Computed values

- RbSc5Te8 in C2/m, monoclinic: r²SCAN+rVV10 constant-volume specific heat (Cv, 298 K) 0.252 J/g·K
- AlSiP in R3m, rhombohedral: DFT (r2SCAN) constant-volume specific heat (Cv, 298 K) 0.706 J/g·K
- NaSr4B3N6 in Im-3m, cubic: DFT (r2SCAN) constant-volume specific heat (Cv, 298 K) 0.530 J/g·K
- NaP2 in C2/m: DFT (r2SCAN) constant-volume specific heat (Cv, 298 K) 0.776 J/g·K